DFT results

a 180° (10-10) domain wall in the R3c phase of LiTaO3 (X wall, +2% biaxial strain perpendicular to the polar axis) was studied in DFT-PBEsol, where its domain wall width 2ξ from a tanh fit equals 2.5 Å.